[r²SCAN] Ti4W8Au3 (I4mm): incompressibility = 227 GPa
[r²SCAN] Co2Ir3Zn3 (P-6m2): incompressibility = 214 GPa
[r²SCAN] Ru4GaAl4Ge (P4mm): incompressibility = 196 GPa
[r²SCAN] Zr3NiPt2In2Sb (Imm2): incompressibility = 133 GPa
[r2SCAN+U] CsCuMo3O10 (Pnma): incompressibility = 52 GPa
[r²SCAN] Nb4Al4Si4C11 (R-3m): incompressibility = 230 GPa
[r²SCAN] Pa3P4 (I-43d): incompressibility = 134 GPa
[r²SCAN] Ti2Ta14WSi4B18 (Cmmm): incompressibility = 280 GPa
[r²SCAN] KMgH2(BH4) (Cmcm): incompressibility = 16 GPa
[r²SCAN] Sc8As3Se4 (C2/m): incompressibility = 83 GPa
[r2SCAN+rVV10] SrPbS2 (R-3m): incompressibility = 58 GPa
[r²SCAN] Li8GeO6 (P6_3cm): incompressibility = 81 GPa
[r2SCAN+rVV10] Mg5InAl9Te20 (I-4): incompressibility = 31 GPa
[r²SCAN] TiNiSi (P-62m): incompressibility = 186 GPa
[r2SCAN+rVV10] LiAl3As2S2 (Pmc2_1): incompressibility = 59 GPa
[r²SCAN] La8Rh7 (P-3m1): incompressibility = 71 GPa
[r²SCAN] LaYO2(O2) (Cm): incompressibility = 141 GPa
[r²SCAN] BaZr4Tc3Bi (P4/nmm): incompressibility = 62 GPa
[r²SCAN] Na26YNb7O32 (P1): incompressibility = 70 GPa
[r²SCAN] Zr(TeO3)2 (P21): incompressibility = 28 GPa
[r²SCAN] Cr2Zr2TiO12 (Pbcn): incompressibility = 37 GPa
[r²SCAN] TaPt4Zn3 (P4/mmm): incompressibility = 208 GPa
[r²SCAN] HfTa2C (R-3m): incompressibility = 199 GPa
[r2SCAN+rVV10] KTaSe2 (P6_3/mmc): incompressibility = 71 GPa
[r2SCAN+U] Ba3Fe2O8 (C2/m): incompressibility = 75 GPa
[r2SCAN+D4] Sc6TaTe7I7 (P3): incompressibility = 21 GPa
[r²SCAN] TiNbWPb (I4/mmm): incompressibility = 106 GPa
[r2SCAN+rVV10] SrIr2P2 (P3_221): incompressibility = 147 GPa
[r²SCAN] Mo2SiC (P6_3/mmc): incompressibility = 238 GPa
[r²SCAN] Sc4PtSb4 (P-43m): incompressibility = 81 GPa
[r²SCAN] Hf6Ga2Pb3C3 (R-3m): incompressibility = 107 GPa
[r²SCAN] La2Pt2O7 (Fd-3m): incompressibility = 192 GPa